First-principles data

hybrid DFT (HSE06) gives an interstitial O2 molecule in amorphous InGaZnO4 (cooled at 3 K/ps) (at a site beside a void where it rests at charge 0 as a triplet O2 molecule, with O bonded to no metal, and O bonded to no metal) (remark: a learned potential made the glass; not checked against measurements, and a related check on crystals missed; one site in one model; includes a lasting rearrangement of the glass) a transition level ε(0/2-) measured down from the CBM of 0.26 eV, a transition level ε(0/1-) measured down from the CBM of 0.38 eV and a transition level ε(1-/2-) measured down from the CBM of 0.13 eV.
HSE06 (relaxed in HSE06) gives O vacancy in amorphous In–Zn–O with a cation ratio In:Zn of 2:1 (168-atom supercell, sample 8) (remark: a learned potential made the glass; not checked against measurements; the RPA puts such levels lower in energy) a thermodynamic (+2/0) level measured downwards from the conduction band minimum, with the site optimized separately for each charge state of -0.72 eV.